Compound	Method	Efficiency of a flat lens's zone at 532 nm [%]
orthorhombic perovskite calcium titanate	Meep, on r²SCAN with the gap of HSE06	47.5